Relaxed structures from a DFT study of Co on Os's site at the I2 stacking fault on (0001) in Os (P63/mmc)

They can include metastable forms and reference structures, such as a clean host or a free molecule. Learned potentials proposed many of the starting structures, and made any amorphous part.

A guest at one site (CoOs143, net moment 1.2 μB), relaxed in r2SCAN:
144
Lattice="8.2144 -4.7426 0 0 9.4852 0 -1.3691 -0.7904 25.9871" pbc="T T T"
Os 6.858 -3.952 2.116
Os 2.731 -1.571 2.116
Os 5.475 -1.581 2.115
Co 1.368 0.79 2.117
Os 4.093 0.791 2.116
Os 6.844 0.79 2.116
Os 2.732 3.15 2.116
Os 0.005 3.15 2.116
Os 5.475 3.161 2.115
Os 1.368 5.533 2.115
Os 4.106 5.532 2.116
Os 0.006 7.915 2.116
Os 4.107 -2.373 4.272
Os 6.849 -2.374 4.268
Os 0.015 0.009 4.273
Os 2.721 0.009 4.274
Os 5.477 -0.001 4.272
Os 1.369 2.352 4.274
Os 4.102 2.368 4.268
Os 6.844 2.37 4.272
Os -0.001 4.743 4.272
Os 2.738 4.743 4.272
Os 5.474 4.742 4.272
Os 1.368 7.119 4.268
Os 6.848 -3.955 6.439
Os 2.74 -1.577 6.439
Os 5.478 -1.581 6.436
Os 1.369 0.791 6.44
Os 4.105 0.788 6.439
Os 6.846 0.791 6.441
Os 0.004 3.162 6.439
Os 2.735 3.162 6.439
Os 5.476 3.161 6.437
Os 1.369 5.535 6.436
Os 4.108 5.533 6.441
Os -0.001 7.908 6.439
Os 4.108 -2.371 8.58
Os 6.846 -2.371 8.577
Os 0 0 8.583
Os 2.74 0 8.583
Os 5.477 0.001 8.58
Os 1.37 2.373 8.583
Os 4.108 2.372 8.577
Os 6.847 2.372 8.58
Os 0.001 4.743 8.58
Os 2.739 4.743 8.58
Os 5.478 4.744 8.58
Os 1.37 7.114 8.577
Os 6.842 -3.956 10.745
Os 2.736 -1.583 10.746
Os 5.472 -1.583 10.741
Os 1.364 0.788 10.741
Os 4.104 0.787 10.745
Os 6.841 0.787 10.743
Os -0.003 3.16 10.746
Os 2.734 3.161 10.745
Os 5.472 3.159 10.742
Os 1.365 5.53 10.741
Os 4.102 5.531 10.743
Os -0.005 7.903 10.745
Os 5.482 -3.161 13
Os 1.374 -0.791 12.999
Os 4.11 -0.788 12.998
Os 6.85 -0.789 12.999
Os 0.003 1.586 12.999
Os 2.743 1.584 13.001
Os 5.48 1.584 12.999
Os 1.373 3.953 12.998
Os 4.111 3.954 12.999
Os 6.848 3.954 12.997
Os 0.004 6.327 13
Os 2.742 6.327 12.999
Os 4.106 -2.372 15.162
Os 6.844 -2.372 15.162
Os -0.001 -0.001 15.165
Os 2.737 0 15.162
Os 5.475 -0.001 15.162
Os 1.368 2.371 15.162
Os 4.106 2.371 15.162
Os 6.844 2.371 15.162
Os -0.001 4.742 15.162
Os 2.737 4.742 15.162
Os 5.475 4.742 15.162
Os 1.368 7.113 15.162
Os 5.475 -3.162 17.305
Os 1.369 -0.79 17.302
Os 4.107 -0.791 17.304
Os 6.845 -0.79 17.304
Os 0 1.581 17.302
Os 2.738 1.581 17.304
Os 5.476 1.58 17.303
Os 1.369 3.952 17.304
Os 4.107 3.952 17.303
Os 6.845 3.952 17.302
Os -0.001 6.323 17.305
Os 2.738 6.323 17.304
Os 4.108 -2.371 19.475
Os 6.846 -2.371 19.471
Os 0.001 0 19.477
Os 2.739 0 19.471
Os 5.477 0 19.474
Os 1.369 2.372 19.471
Os 4.108 2.372 19.474
Os 6.846 2.372 19.472
Os 0.001 4.743 19.475
Os 2.739 4.743 19.474
Os 5.477 4.742 19.472
Os 1.37 7.114 19.471
Os 5.478 -3.162 21.639
Os 1.371 -0.79 21.633
Os 4.108 -0.79 21.635
Os 6.846 -0.79 21.635
Os 0.001 1.582 21.633
Os 2.738 1.581 21.639
Os 5.478 1.581 21.635
Os 1.37 3.952 21.635
Os 4.108 3.953 21.635
Os 6.846 3.952 21.633
Os 0.001 6.325 21.639
Os 2.739 6.324 21.635
Os 4.108 -2.371 23.795
Os 6.85 -2.371 23.792
Os 0 0 23.791
Os 2.736 -0.004 23.792
Os 5.476 0 23.791
Os 1.365 2.372 23.792
Os 4.107 2.371 23.794
Os 6.843 2.375 23.792
Os 0 4.743 23.795
Os 2.738 4.743 23.791
Os 5.478 4.739 23.792
Os 1.371 7.118 23.792
Os -1.353 -0.781 25.95
Os 1.353 -0.781 25.949
Os 0 1.562 25.949
Os 5.481 -3.165 25.954
Os 4.109 -0.791 25.951
Os 6.845 -0.789 25.951
Os 2.733 1.578 25.954
Os 5.475 1.58 25.951
Os 1.37 3.954 25.951
Os 4.106 3.952 25.951
Os 0 6.329 25.954
Os 2.739 6.323 25.951

A guest at one site (CoOs143, net moment 1.3 μB), relaxed in r2SCAN:
144
Lattice="8.2144 -4.7426 0 0 9.4852 0 -1.3691 -0.7904 25.9871" pbc="T T T"
Os 6.845 -3.953 2.117
Os 2.737 -1.581 2.116
Os 5.476 -1.582 2.12
Os 1.368 0.79 2.124
Os 4.106 0.79 2.117
Os 6.844 0.79 2.119
Os -0.001 3.161 2.116
Os 2.737 3.161 2.117
Os 5.475 3.161 2.119
Os 1.368 5.533 2.12
Os 4.106 5.532 2.119
Os -0.001 7.904 2.117
Os 4.106 -2.372 4.28
Os 6.845 -2.372 4.285
Os -0.001 -0.001 4.277
Os 2.738 -0.001 4.277
Os 5.475 0 4.279
Os 1.368 2.371 4.277
Os 4.106 2.371 4.285
Os 6.845 2.371 4.28
Os -0.001 4.742 4.28
Os 2.737 4.742 4.279
Os 5.475 4.742 4.28
Os 1.368 7.113 4.285
Os 6.85 -3.956 6.449
Os 2.74 -1.575 6.448
Os 1.369 0.79 6.447
Os 4.103 0.786 6.45
Os 6.845 0.791 6.447
Os 0.006 3.16 6.448
Os 2.732 3.16 6.45
Os 4.107 5.533 6.447
Os -0.001 7.91 6.449
Os 5.477 -1.581 6.454
Os 5.476 3.161 6.452
Os 1.369 5.534 6.454
Os 4.109 -2.372 8.585
Os 6.854 -2.375 8.594
Os 0.016 0.009 8.597
Os 2.724 0.009 8.598
Os 5.479 0 8.585
Os 1.37 2.354 8.598
Os 4.101 2.368 8.593
Os 6.845 2.371 8.584
Os 0.001 4.744 8.585
Os 2.74 4.745 8.585
Os 5.476 4.742 8.584
Os 1.37 7.123 8.594
Os 6.834 -3.963 10.748
Os 2.746 -1.583 10.748
Os 5.467 -1.582 10.746
Co 1.366 0.788 10.746
Os 4.108 0.779 10.749
Os 6.842 0.789 10.742
Os 0.002 3.17 10.748
Os 2.729 3.168 10.749
Os 5.477 3.162 10.746
Os 1.363 5.526 10.746
Os 4.104 5.531 10.742
Os -0.015 7.9 10.748
Os 5.486 -3.157 13
Os 1.372 -0.792 12.99
Os 4.101 -0.782 12.989
Os 6.85 -0.793 13
Os 0 1.585 12.99
Os 2.746 1.585 12.99
Os 5.476 1.585 13
Os 1.373 3.942 12.989
Os 4.11 3.95 13
Os 6.861 3.961 12.991
Os 0.009 6.33 13
Os 2.738 6.329 13
Os 6.849 -2.374 15.15
Os 1.369 7.119 15.15
Os 4.108 -2.371 15.159
Os 0.002 0.001 15.156
Os 2.734 0.001 15.155
Os 5.476 -0.003 15.16
Os 1.368 2.367 15.155
Os 4.102 2.368 15.15
Os 6.842 2.372 15.16
Os 0.001 4.744 15.159
Os 2.736 4.743 15.16
Os 5.475 4.74 15.16
Os 5.477 -3.162 17.298
Os 1.369 -0.79 17.299
Os 4.106 -0.79 17.296
Os 6.846 -0.791 17.298
Os 0.001 1.58 17.299
Os 2.737 1.58 17.299
Os 5.475 1.58 17.298
Os 1.369 3.951 17.296
Os 4.106 3.952 17.298
Os 6.846 3.953 17.296
Os 0 6.324 17.298
Os 2.738 6.324 17.298
Os 4.108 -2.371 19.469
Os 6.846 -2.371 19.466
Os 0.001 0 19.47
Os 2.739 0 19.469
Os 5.477 0 19.469
Os 1.37 2.372 19.469
Os 4.108 2.372 19.466
Os 6.846 2.372 19.468
Os 0.001 4.743 19.469
Os 2.739 4.743 19.469
Os 5.477 4.743 19.468
Os 1.37 7.114 19.466
Os 5.477 -3.162 21.63
Os 1.37 -0.79 21.631
Os 4.108 -0.79 21.628
Os 6.847 -0.79 21.629
Os 0.001 1.582 21.631
Os 2.739 1.581 21.631
Os 5.477 1.581 21.629
Os 1.37 3.953 21.628
Os 4.108 3.953 21.629
Os 6.846 3.953 21.628
Os 0.001 6.324 21.63
Os 2.739 6.324 21.629
Os 4.108 -2.371 23.787
Os 6.846 -2.371 23.785
Os 0 0 23.79
Os 2.739 0 23.786
Os 5.476 0 23.787
Os 1.369 2.372 23.786
Os 4.107 2.371 23.785
Os 6.845 2.371 23.786
Os 0 4.743 23.787
Os 2.738 4.743 23.787
Os 5.476 4.742 23.786
Os 1.369 7.114 23.785
Os 5.476 -3.162 25.95
Os 1.369 -0.791 25.947
Os 4.107 -0.791 25.948
Os 6.845 -0.79 25.949
Os 0 1.581 25.947
Os 2.738 1.581 25.95
Os 5.476 1.581 25.949
Os 1.369 3.952 25.948
Os 4.107 3.952 25.949
Os 6.845 3.952 25.946
Os 0 6.324 25.95
Os 2.738 6.323 25.949

A guest at one site (CoOs143, net moment 1.2 μB), relaxed in r2SCAN:
144
Lattice="8.2144 -4.7426 0 0 9.4852 0 -1.3691 -0.7904 25.9871" pbc="T T T"
Os 6.844 -3.952 2.118
Os 2.737 -1.581 2.125
Os 5.476 -1.581 2.12
Os 1.369 0.791 2.117
Os 4.106 0.79 2.12
Os 6.845 0.79 2.119
Os -0.001 3.161 2.125
Os 2.737 3.161 2.12
Os 5.476 3.162 2.125
Os 1.368 5.533 2.12
Os 4.107 5.533 2.119
Os -0.001 7.903 2.118
Os 4.106 -2.371 4.285
Os 6.843 -2.375 4.28
Os 0 0 4.282
Os 2.736 0.003 4.28
Os 5.476 0 4.281
Os 1.371 2.368 4.28
Os 4.107 2.371 4.284
Os 6.849 2.37 4.281
Os -0.001 4.741 4.285
Os 2.738 4.742 4.281
Os 5.477 4.746 4.281
Os 1.365 7.113 4.28
Os 6.862 -3.962 6.444
Os 5.476 -1.579 6.448
Os 1.353 0.781 6.444
Os 4.109 0.79 6.448
Os 6.845 0.79 6.448
Os 2.739 3.163 6.448
Os 1.37 5.532 6.448
Os 4.107 5.533 6.448
Os 0 7.924 6.444
Os 2.733 -1.577 6.451
Os 0 3.156 6.451
Os 5.482 3.165 6.451
Os 4.107 -2.37 8.585
Os 6.854 -2.384 8.585
Co 0.001 0 8.582
Os 2.722 0 8.585
Os 5.477 0.001 8.584
Os 1.361 2.358 8.585
Os 4.109 2.373 8.585
Os 6.854 2.387 8.585
Os 0.001 4.742 8.585
Os 2.739 4.743 8.584
Os 5.494 4.743 8.585
Os 1.363 7.128 8.585
Os 6.847 -3.956 10.749
Os 2.728 -1.581 10.738
Os 5.474 -1.585 10.742
Os 1.363 0.787 10.749
Os 4.102 0.789 10.743
Os 6.842 0.789 10.743
Os -0.005 3.153 10.738
Os 2.735 3.158 10.743
Os 5.476 3.161 10.738
Os 1.364 5.533 10.742
Os 4.105 5.531 10.743
Os -0.002 7.907 10.749
Os 5.49 -3.168 12.979
Os 1.37 -0.786 13
Os 4.115 -0.79 12.998
Os 6.849 -0.782 12.998
Os 0.005 1.579 13
Os 2.728 1.575 12.979
Os 5.477 1.58 12.997
Os 1.374 3.959 12.998
Os 4.107 3.954 12.997
Os 6.852 3.956 13.002
Os 0.001 6.338 12.979
Os 2.748 6.323 12.998
Os 4.106 -2.372 15.16
Os 6.843 -2.372 15.158
Os -0.001 -0.001 15.162
Os 2.738 0 15.158
Os 5.475 -0.001 15.155
Os 1.369 2.371 15.158
Os 4.106 2.371 15.16
Os 6.845 2.37 15.158
Os -0.001 4.741 15.16
Os 2.737 4.742 15.155
Os 5.475 4.743 15.158
Os 1.367 7.112 15.158
Os 5.476 -3.161 17.299
Os 1.369 -0.791 17.299
Os 4.107 -0.791 17.301
Os 6.846 -0.791 17.301
Os -0.001 1.582 17.299
Os 2.738 1.581 17.298
Os 5.475 1.581 17.299
Os 1.368 3.952 17.301
Os 4.107 3.951 17.299
Os 6.844 3.951 17.302
Os 0 6.323 17.299
Os 2.738 6.324 17.301
Os 4.108 -2.371 19.47
Os 6.846 -2.371 19.471
Os 0 0 19.468
Os 2.739 0.001 19.469
Os 5.477 0 19.466
Os 1.37 2.371 19.469
Os 4.108 2.372 19.471
Os 6.846 2.372 19.469
Os 0 4.743 19.47
Os 2.739 4.743 19.466
Os 5.477 4.742 19.469
Os 1.37 7.115 19.471
Os 5.477 -3.161 21.629
Os 1.37 -0.79 21.631
Os 4.108 -0.79 21.632
Os 6.846 -0.79 21.632
Os 0.001 1.581 21.631
Os 2.739 1.581 21.63
Os 5.477 1.581 21.631
Os 1.37 3.953 21.632
Os 4.108 3.953 21.631
Os 6.846 3.953 21.636
Os 0.001 6.324 21.629
Os 2.739 6.324 21.632
Os 4.107 -2.371 23.789
Os 6.845 -2.371 23.789
Os 0.001 0.001 23.786
Os 2.738 0 23.788
Os 5.476 0 23.787
Os 1.369 2.371 23.788
Os 4.107 2.371 23.79
Os 6.845 2.371 23.786
Os 0 4.743 23.789
Os 2.738 4.742 23.787
Os 5.476 4.743 23.786
Os 1.369 7.114 23.789
Os 5.476 -3.162 25.947
Os 1.369 -0.79 25.948
Os 0 1.58 25.948
Os 5.476 1.581 25.948
Os 4.107 3.952 25.948
Os 0 6.323 25.947
Os 4.107 -0.79 25.951
Os 6.845 -0.791 25.951
Os 2.738 1.581 25.95
Os 1.369 3.952 25.951
Os 6.846 3.952 25.953
Os 2.738 6.324 25.951

A guest at one site (CoOs143, net moment 1.2 μB), relaxed in r2SCAN:
144
Lattice="8.2144 -4.7426 0 0 9.4852 0 -1.3691 -0.7904 25.9871" pbc="T T T"
Os 6.847 -3.956 2.123
Os 2.739 -1.577 2.122
Os 5.476 -1.582 2.123
Os 1.368 0.79 2.119
Os 4.104 0.786 2.122
Os 6.845 0.79 2.119
Os 0.003 3.161 2.122
Os 2.733 3.161 2.122
Os 5.475 3.161 2.123
Os 1.368 5.534 2.123
Os 4.106 5.533 2.119
Os -0.003 7.908 2.123
Os 4.108 -2.373 4.279
Os 6.849 -2.374 4.282
Os 0.016 0.009 4.281
Os 2.721 0.009 4.28
Os 5.478 -0.001 4.28
Os 1.368 2.351 4.28
Os 4.102 2.369 4.282
Os 6.843 2.37 4.279
Os -0.001 4.744 4.279
Os 2.738 4.744 4.28
Os 5.474 4.742 4.279
Os 1.368 7.119 4.282
Os 6.858 -3.952 6.445
Os 2.734 -1.572 6.445
Os 5.477 -1.581 6.445
Co 1.37 0.791 6.444
Os 4.096 0.791 6.445
Os 6.846 0.791 6.443
Os 0.006 3.153 6.445
Os 2.733 3.152 6.445
Os 5.477 3.162 6.445
Os 1.369 5.533 6.445
Os 4.108 5.533 6.443
Os 0.006 7.915 6.445
Os 4.111 -2.373 8.581
Os 6.85 -2.372 8.577
Os 0.022 0.013 8.578
Os 2.717 0.014 8.578
Os 5.48 0 8.581
Os 1.37 2.346 8.578
Os 4.105 2.37 8.577
Os 6.844 2.37 8.581
Os 0.001 4.746 8.581
Os 2.74 4.746 8.581
Os 5.474 4.742 8.581
Os 1.37 7.118 8.577
Os 6.845 -3.967 10.738
Os 2.744 -1.574 10.739
Os 5.466 -1.579 10.739
Os 1.363 0.787 10.748
Os 4.1 0.775 10.737
Os 6.84 0.787 10.742
Os 0.009 3.163 10.739
Os 2.721 3.163 10.737
Os 5.479 3.163 10.74
Os 1.365 5.523 10.739
Os 4.102 5.53 10.742
Os -0.013 7.912 10.738
Os 5.487 -3.157 12.997
Os 1.374 -0.797 12.999
Os 4.109 -0.788 12.995
Os 6.851 -0.794 12.996
Os -0.003 1.589 12.999
Os 2.75 1.588 13
Os 5.475 1.586 12.996
Os 4.111 3.949 12.996
Os 1.372 3.953 12.995
Os 6.848 3.954 12.995
Os 0.009 6.33 12.997
Os 2.737 6.33 12.996
Os 4.106 -2.372 15.159
Os 6.844 -2.372 15.16
Os -0.001 -0.001 15.159
Os 2.737 -0.001 15.158
Os 5.475 -0.001 15.16
Os 1.368 2.371 15.158
Os 4.106 2.371 15.16
Os 6.844 2.37 15.159
Os -0.001 4.743 15.159
Os 2.737 4.742 15.16
Os 5.475 4.742 15.159
Os 1.368 7.113 15.16
Os 5.476 -3.163 17.301
Os 1.368 -0.79 17.301
Os 4.107 -0.791 17.299
Os 6.845 -0.79 17.301
Os 0 1.58 17.301
Os 2.737 1.58 17.301
Os 5.476 1.58 17.301
Os 1.369 3.952 17.299
Os 4.106 3.952 17.301
Os 6.845 3.952 17.299
Os -0.001 6.324 17.301
Os 2.738 6.323 17.301
Os 4.108 -2.371 19.471
Os 6.846 -2.371 19.47
Os 0 0 19.475
Os 2.739 0 19.471
Os 5.477 0 19.471
Os 1.37 2.372 19.471
Os 4.108 2.372 19.471
Os 6.845 2.372 19.471
Os 0.001 4.743 19.471
Os 2.739 4.743 19.471
Os 5.477 4.742 19.471
Os 1.37 7.115 19.47
Os 5.477 -3.161 21.633
Os 1.37 -0.79 21.632
Os 4.108 -0.79 21.633
Os 6.846 -0.79 21.633
Os 0.001 1.582 21.632
Os 2.739 1.581 21.633
Os 5.477 1.581 21.633
Os 1.37 3.953 21.633
Os 4.108 3.953 21.633
Os 6.846 3.953 21.631
Os 0.001 6.324 21.633
Os 2.739 6.324 21.633
Os 4.108 -2.371 23.79
Os 6.846 -2.371 23.787
Os 0 0 23.792
Os 2.738 0 23.788
Os 5.476 0 23.79
Os 1.369 2.372 23.788
Os 4.107 2.371 23.79
Os 6.845 2.372 23.788
Os 0 4.743 23.79
Os 2.738 4.743 23.79
Os 5.476 4.742 23.788
Os 1.369 7.114 23.787
Os 1.37 -0.791 25.949
Os 0 1.582 25.949
Os 6.845 3.952 25.949
Os 5.477 -3.162 25.954
Os 4.107 -0.79 25.952
Os 6.845 -0.791 25.952
Os 2.737 1.58 25.954
Os 5.477 1.581 25.952
Os 1.369 3.952 25.952
Os 4.108 3.952 25.952
Os 0 6.324 25.954
Os 2.738 6.324 25.952

A guest at one site (CoOs143, net moment 1.2 μB), relaxed in r2SCAN:
144
Lattice="8.2144 -4.7426 0 0 9.4852 0 -1.3691 -0.7904 25.9871" pbc="T T T"
Os 6.861 -3.963 2.111
Os 2.733 -1.579 2.108
Os 5.474 -1.58 2.112
Os 1.351 0.78 2.111
Os 4.108 0.791 2.112
Os 6.844 0.788 2.112
Os -0.001 3.156 2.108
Os 2.739 3.162 2.112
Os 5.48 3.164 2.109
Os 1.368 5.531 2.112
Os 4.104 5.533 2.112
Os -0.001 7.924 2.111
Os 4.106 -2.371 4.268
Os 6.842 -2.376 4.27
Os 0 0 4.271
Os 2.735 0.004 4.27
Os 5.476 0 4.271
Os 1.371 2.367 4.27
Os 4.107 2.371 4.269
Os 6.849 2.371 4.27
Os -0.001 4.741 4.268
Os 2.738 4.742 4.271
Os 5.478 4.746 4.27
Os 1.364 7.114 4.27
Os 6.845 -3.952 6.442
Os 2.738 -1.58 6.437
Os 5.477 -1.581 6.44
Os 1.37 0.791 6.442
Os 4.107 0.79 6.44
Os 6.846 0.791 6.44
Os 0 3.162 6.437
Os 2.738 3.162 6.44
Os 5.477 3.162 6.437
Os 1.37 5.534 6.44
Os 4.108 5.533 6.44
Os 0 7.904 6.442
Os 4.108 -2.371 8.581
Os 6.846 -2.371 8.584
Os 0.001 0.001 8.579
Os 2.739 0.001 8.583
Os 5.478 0.001 8.581
Os 1.37 2.371 8.583
Os 4.108 2.372 8.581
Os 6.847 2.372 8.584
Os 0.001 4.743 8.581
Os 2.739 4.743 8.581
Os 5.478 4.744 8.584
Os 1.369 7.114 8.584
Os 6.84 -3.954 10.745
Os 2.734 -1.584 10.743
Os 5.473 -1.583 10.744
Os 1.366 0.789 10.747
Os 4.103 0.788 10.744
Os 6.841 0.789 10.744
Os -0.005 3.159 10.743
Os 2.734 3.159 10.744
Os 5.471 3.158 10.743
Os 1.365 5.531 10.744
Os 4.104 5.53 10.744
Os -0.004 7.901 10.745
Os 5.48 -3.16 13
Os 1.373 -0.787 13
Os 4.112 -0.788 13.001
Os 6.849 -0.787 13.002
Os 0.005 1.582 13
Os 2.741 1.582 13.001
Os 5.481 1.582 13.001
Os 1.374 3.955 13.001
Os 4.111 3.956 13.001
Os 6.85 3.955 13.005
Os 0.003 6.326 13
Os 2.743 6.325 13.002
Os 4.106 -2.372 15.164
Os 6.844 -2.372 15.164
Os -0.001 0 15.162
Os 2.737 -0.001 15.164
Os 5.475 -0.001 15.163
Os 1.368 2.371 15.164
Os 4.107 2.371 15.165
Os 6.844 2.37 15.162
Os -0.001 4.742 15.164
Os 2.737 4.742 15.163
Os 5.475 4.742 15.162
Os 1.368 7.113 15.164
Os 5.476 -3.162 17.303
Os 1.369 -0.79 17.303
Os 4.107 -0.791 17.305
Os 6.845 -0.791 17.306
Os 0 1.58 17.303
Os 2.738 1.581 17.305
Os 5.476 1.581 17.303
Os 1.369 3.952 17.305
Os 4.107 3.952 17.303
Os 6.845 3.952 17.308
Os 0 6.323 17.303
Os 2.737 6.323 17.306
Os 4.108 -2.371 19.476
Os 6.846 -2.372 19.479
Os 0.002 0.001 19.472
Os 2.738 0 19.476
Os 5.477 0.001 19.475
Os 1.37 2.371 19.476
Os 4.109 2.372 19.479
Os 6.846 2.371 19.472
Os 0.001 4.743 19.476
Os 2.739 4.743 19.475
Os 5.476 4.744 19.472
Os 1.369 7.115 19.479
Os 5.476 -3.165 21.637
Os 1.367 -0.787 21.637
Os 4.108 -0.79 21.635
Os 6.846 -0.791 21.639
Os 0.003 1.577 21.637
Os 2.74 1.582 21.639
Os 5.482 1.582 21.637
Os 1.37 3.953 21.635
Os 4.111 3.956 21.637
Os 6.847 3.953 21.634
Os -0.003 6.325 21.637
Os 2.738 6.325 21.639
Os 4.106 -2.37 23.79
Os 6.845 -2.377 23.794
Os -0.016 -0.009 23.791
Os 2.74 0 23.79
Os 5.476 -0.002 23.79
Os 1.371 2.373 23.79
Os 4.112 2.374 23.794
Os 6.845 2.391 23.791
Os 0 4.741 23.79
Os 2.736 4.743 23.79
Os 5.493 4.732 23.791
Os 1.364 7.117 23.794
Os 5.482 -3.171 25.947
Os 1.357 -0.791 25.947
Os 4.107 -0.79 25.947
Os 6.845 -0.791 25.947
Os -0.006 1.571 25.947
Os 2.738 1.581 25.947
Os 5.482 1.591 25.947
Os 1.369 3.952 25.947
Os 4.119 3.952 25.947
Co 6.845 3.952 25.946
Os -0.005 6.333 25.947
Os 2.738 6.324 25.947
